## ZrIrPdGa in I-4m2
DFT-r2SCAN results
zirconium 4d density of states at the Fermi energy per eV per zirconium atom: 0.23
iridium 5d density of states at the Fermi energy per eV per iridium atom: 0.13
palladium 4d density of states at the Fermi energy per eV per palladium atom: 0.15
gallium 4s density of states at the Fermi energy per eV per gallium atom: 0.012
gallium 4p density of states at the Fermi energy per eV per gallium atom: 0.12

## Cu2FeTi3S8 in R-3m
DFT-r2SCAN results
density of states at the Fermi energy: 0.41 per eV per atom

## Ba3Cu2RuO9 in C2/m, 99Ru Mössbauer spectrum
DFT-r2SCAN results
δ(Ru) relative to metallic Ru: 0.42 mm/s
electric quadrupole interaction parameter eQV_zz for ruthenium: 0.41 mm/s
V_zz(Ru): 5.33 ×10²¹ V/m²
ruthenium electric field gradient (EFG) asymmetry parameter: 0.54

## BaHgPaBr₆ (barium mercury protactinium bromide) in P-31c
r²SCAN+rVV10 results
closest Pa–Br contact distance: 2.81 angstrom
closest Ba–Br contact distance: 3.23 angstrom
closest Hg–Br contact distance: 3.52 angstrom

## Ni₂PtSb₆ (nickel platinum antimonide) in P-31m
DFT-r2SCAN results
C11: 189 GPa
C12: 56.9 GPa
C13: 69.2 GPa
C33: 144 GPa
C44: 83.2 GPa
C15: 6.0 GPa

## C₁₀H₁₈BaN₂O₁₈ in C2/m
r²SCAN+rVV10 results
density-of-states mass of conduction electrons: 5.9 mₑ
CB effective density of states at 300 K: 3.6e+20 cm⁻³
energy of the next conduction band above the lowest one: 0.00 eV
effective mass (holes): 3.8 mₑ
effective hole mass for density of states calculations: 5.2 mₑ
effective density of states in the valence band at 300 K: 3e+20 cm⁻³

## Au₂BaSbSe₄ in I222
r²SCAN+rVV10 results
total m_s (with SOC): 0.22 μB per formula unit

## Ba₂YPd₄Sn₃ intermetallic in P-4m2, 119Sn Mössbauer parameters
DFT-r2SCAN results
site-averaged isomer shift δ_IS (CaSnO₃ or SnO₂ reference): 1.82 mm/s